Calculated properties

## niobium rhodium boride (NbRh2B2) (Imm2, #44)
DFT-r2SCAN results
current spin polarisation (positive for majority spin): 0.0 %
minimum plasma frequency over all directions: 2.77 eV
max. eigenvalue of the ωp tensor: 4.48 eV
electron mean free path–resistivity product λρ_0: 16.7 10⁻¹⁶ Ω m²
ρλ along the best axis: 10.9 10⁻¹⁶ Ω m²
ρλ along the worst axis: 24.0 10⁻¹⁶ Ω m²

## cesium potassium palladium carbide (Cs4K2Pd3C6) (P31m, #157)
DFT-HSE06 results
calculated Eg^dir: 2.50 eV

## HfOS (P213, #198)
the Bethe-Salpeter equation (on r2SCAN's bands) results
total oscillator strength f_tot of the first bright exciton: 2.15 per nm³
singlet–triplet exchange splitting of the lowest exciton: 85.7 meV
BSE-calculated electron–hole binding energy of the lowest-lying spin-singlet exciton: 0.345 eV
energy offset ΔE of the lowest optically bright exciton from the lowest singlet state: 0.000 meV

## PI3 (P63, #173)
DFT-HSE06 results
calculated electronic band gap: 2.74 eV

## mercury indium sulfide (HgIn2S4) (I-4, #82)
DD-r2SCANH with spin-orbit coupling results
calculated electronic band gap: 2.44 eV
observed: HgIn2S4 (spinel, Fd-3m): band gap 2.0 eV (300 K, direct, optical)

## MnIrB4 (Pmm2)
r2SCAN+rVV10 results
atomic volume: 8.6 A^3/atom

## CdSn2Br6 (R-3m)
r2SCAN+rVV10 results
remark: without LO-TO splitting
maximum zone-center phonon frequency (no LO-TO splitting): 185 cm⁻¹

## lutetium bismuth zirconium oxide (Lu2BiZrO4) (P4/mmm, #123)
DFT-r2SCAN results
calculated electronic band gap: 0.00 eV

## CsKPdSe2 (Pmmn)
DFT-HSE06 results
calculated Eg^dir: 2.46 eV

## lithium nickel antimonide (LiNiSb) (F-43m, #216)
DFT-r2SCAN results
theoretical density: 6.17 g cm⁻³
energy relative to the most stable decomposition products: 83 meV atom⁻¹
E_coh per atom: 3.29 eV/atom
DOS at EF: 0.54 per eV per atom

## potassium bismuth sulfide (KBiS2) (R-3m, #166)
DFT (LDA) results
absorption length at 30.4 nm (TDDFT): 49.2 nm
absorption length at 58.4 nm (TDDFT): 22.3 nm
reflectivity at 30.4 nm (TDDFT): 0.23 %
reflectivity at 58.4 nm (TDDFT): 2.1 %
1/e absorption depth at 30.4 nm normalised to that at 58.4 nm: 2.2

## lead bismuth selenide (PbBi2Se4) (R-3m, #166)
DFT-HSE06 results
calculated electronic band gap: 0.90 eV
observed: band gap 0.32 eV

## scandium tin boride (Sc2SnB2) (P-6m2, #187)
DFT-r2SCAN results
remark: the magnetic order is undecided
net magnetic moment μ: 0.07 Bohr magnetons per atom

## NbSiS4 (P-3m1, #164)
DFT-r2SCAN results
heat of formation: -0.89 eV/atom

## KLi3Se2 (C2/m)
DFT-PBEsol results
calculated Eg^dir: 2.56 eV

## barium palladium germanide (BaPdGe3) (I4mm, #107)
r2SCAN with spin-orbit coupling results
average band spin splitting at the Fermi energy calculated with r2SCAN: 36 meV